We ran HSE06 on Nb on Zr's site next to a vacancy of O in monoclinic ZrO2 (P21/c) (in its lowest form at each charge) (remark: not checked against measurements) and found that its relaxation volume at charge -1, Fermi level at the top of the valence band is -0.7 Å3 and its relaxation volume in charge state -1 with the Fermi level at the conduction band minimum is -0.2 Å3.

When the complex formed by a Cd-on-Ga substitution and a Fe-on-Ga substitution in GaN (ground-state structure at each charge state q) is calculated with r²SCAN (remark: not checked against measurements), the defect relaxation volume for q = 0 is 7.9 Å3, the slope of the defect formation energy versus biaxial strain in the (001) plane (tensile positive) for charge state 0 is -120 meV/%, the lowest slope of formation energy vs. tensile strain among defect orientations, uniaxial stress along [100], charge 0 is -59 meV/% and the strain derivative of the defect formation energy for uniaxial stress along [100] (tensile strain positive), charge state 0, maximum over defect orientations is -5 meV/%.

When the complex formed by a N-on-O substitution and a N-on-O substitution in HfZrO$_{4}$ (#7) (ordered alloy, lowest-energy configuration for each charge state) is calculated with DD-r2SCAN (remark: the spin is unsure; a doubtful electronic state; not checked against measurements), the relaxation volume at charge +2, Fermi level at the top of the valence band is 7.3 Å3, the relaxation volume in charge state +2 with the Fermi level at the conduction band minimum is 11.6 Å3, the ∂E^f/∂ε$_{biax}$, (001) plane, tensile ε > 0, q = +2, E$_{F}$ = VBM is -109 meV/% and the strain derivative of the defect formation energy under uniaxial tension along [100], charge state +2, Fermi level at the VBM is -28 meV/%.

We ran HSEsol on the complex formed by an Al-on-Si substitution and interstitial F in low quartz (SiO$_{2}$) (ground-state structure at each charge state q) (remark: the pair may not be bound; not checked against measurements) and found that its relaxation volume at charge -2, Fermi level at the top of the valence band is 40.2 Å3, its relaxation volume in charge state -2 with the Fermi level at the conduction band minimum is 6.9 Å3, its ∂E^f/∂ε$_{biax}$, (001) plane, tensile ε > 0, q = -2, E$_{F}$ = VBM is -147 meV/%, its strain sensitivity of the defect formation energy under [100] uniaxial tensile stress, signed minimum over orientations (q = -2, Fermi level at VBM) is -94 meV/% and its formation energy change per unit tensile strain under [100] uniaxial stress, highest value over orientations, q = -2, E$_{F}$ at the valence band maximum is -44 meV/%.

When interstitial Fe in alpha-quartz GeO$_{2}$ (#152) (minimum-energy geometry along the jump path) is calculated with HSE06 (remark: a rival form or path lies close; not checked against measurements), the relaxation volume at charge +2, Fermi level at the top of the valence band is -0.4 Å3 and the relaxation volume in charge state +2 with the Fermi level at the conduction band minimum is 17.5 Å3.

We ran DD-r2SCAN on Mo on In's site next to a vacancy of In in bixbyite In2O3 (Ia-3) (in its lowest form at each charge) (remark: not checked against measurements) and found that its defect relaxation volume for q = 0 is -0.2 Å3, its lowest (most negative or least positive) strain derivative of the formation energy among defect orientations, (001) biaxial tension, q = 0 is -41 meV/%, its (dE_f/dε_∥)_max over orientations, (001) biaxial strain, tension positive, q = 0 is 27 meV/%, its lowest slope of formation energy vs. tensile strain among defect orientations, uniaxial stress along [110], charge 0 is -24 meV/% and its strain derivative of the defect formation energy for uniaxial stress along [110] (tensile strain positive), charge state 0, maximum over defect orientations is 34 meV/%.

We ran r²SCAN on the complex formed by a Zn vacancy and interstitial H in ZnSe (ground-state structure at each charge state q) (remark: not checked against measurements) and found that its relaxation volume at charge -1, Fermi level at the top of the valence band is -6.6 Å3, its relaxation volume in charge state -1 with the Fermi level at the conduction band minimum is -17.1 Å3, its ∂E^f/∂ε$_{biax}$, (001) plane, tensile ε > 0, q = -1, E$_{F}$ = VBM is 22 meV/%, its strain sensitivity of the defect formation energy under [110] uniaxial tensile stress, signed minimum over orientations (q = -1, Fermi level at VBM) is 5 meV/% and its formation energy change per unit tensile strain under [110] uniaxial stress, highest value over orientations, q = -1, E$_{F}$ at the valence band maximum is 18 meV/%.

When Y on Al's site next to interstitial O in alpha-Al2O3 (R-3c) (in its lowest form at each charge) is calculated with r²SCAN (remark: not checked against measurements), the relaxation volume at charge +1, Fermi level at the top of the valence band is 22.1 Å3 and the relaxation volume in charge state +1 with the Fermi level at the conduction band minimum is 30.0 Å3.

We ran HSE06 on N on O's site next to N on O's site in Cu2O (Pn-3m) (in its lowest form at each charge) (remark: the spin is unsure; not checked against measurements) and found that its defect relaxation volume for q = 0 is -3.4 Å3.

We ran HSE06 on B on Si's site next to a vacancy of Si in 3C-SiC (F-43m) (in its lowest form at each charge) (remark: the spin is unsure; the pair may not be bound; not checked against measurements) and found that its relaxation volume at charge -2, Fermi level at the top of the valence band is -3.3 Å3, its relaxation volume in charge state -2 with the Fermi level at the conduction band minimum is -2.5 Å3, its biaxial strain coefficient of the defect formation energy ((001) plane, tensile positive), lowest value over all orientations, charge state -2, Fermi energy at the valence-band edge is 33 meV/%, its maximum dE_f/dε over defect orientations for biaxial tensile strain in the (001) plane, q = -2, E$_{F}$ at the VBM is 80 meV/%, its strain sensitivity of the defect formation energy under [110] uniaxial tensile stress, signed minimum over orientations (q = -2, Fermi level at VBM) is 1 meV/% and its formation energy change per unit tensile strain under [110] uniaxial stress, highest value over orientations, q = -2, E$_{F}$ at the valence band maximum is 55 meV/%.

When the complex formed by a Ca-on-Hf substitution and a Nb-on-Hf substitution in m-HfO$_{2}$ (ground-state structure at each charge state q) is calculated with DD-r2SCAN (remark: not checked against measurements), the relaxation volume at charge -1, Fermi level at the top of the valence band is 4.4 Å3, the relaxation volume in charge state -1 with the Fermi level at the conduction band minimum is 3.2 Å3, the ∂E^f/∂ε$_{biax}$, (001) plane, tensile ε > 0, q = -1, E$_{F}$ = VBM is -121 meV/% and the strain derivative of the defect formation energy under uniaxial tension along [100], charge state -1, Fermi level at the VBM is -76 meV/%.

We ran DD-r2SCAN on the complex formed by C at a substitutional site and Te at a substitutional site in Si (ground-state structure at each charge state q) and found that its defect relaxation volume for q = 0 is -7.1 Å3, its slope of the defect formation energy versus biaxial strain in the (001) plane (tensile positive) for charge state 0 is 55 meV/%, its lowest slope of formation energy vs. tensile strain among defect orientations, uniaxial stress along [110], charge 0 is -44 meV/% and its strain derivative of the defect formation energy for uniaxial stress along [110] (tensile strain positive), charge state 0, maximum over defect orientations is 96 meV/%.

We ran HSE06 on interstitial He in cubic BAs (F-43m) (in the lowest form on its migration path) (remark: not checked against measurements) and found that its defect relaxation volume for q = 0 is 4.6 Å3.

When S diffusing interstitially in ScAl (#221) (highest-energy transition state of 3D migration, S with 3 Al and 2 Sc neighbors, host Al off-site) is calculated with r²SCAN (remark: rough, from a coarse k-mesh), the Ω$_{rel}$ is 24.4 Å3.

We ran RPBE on Ta at a substitutional site in Nb (remark: the same calculation in PBEsol missed its lab check) and found that its Ω$_{rel}$ is 0.2 Å3, its rate of change of formation energy with (110) in-plane biaxial tensile strain is -1 meV/% and its strain coefficient of the formation energy for uniaxial stress along [100], tension positive is -1 meV/%.

We ran HSE06 on the complex formed by an Al-on-Si substitution and a F-on-O substitution in zircon-type ZrSiO$_{4}$ (ground-state structure at each charge state q) (remark: not checked against measurements) and found that its relaxation volume at charge +1, Fermi level at the top of the valence band is 5.1 Å3 and its relaxation volume in charge state +1 with the Fermi level at the conduction band minimum is 9.5 Å3.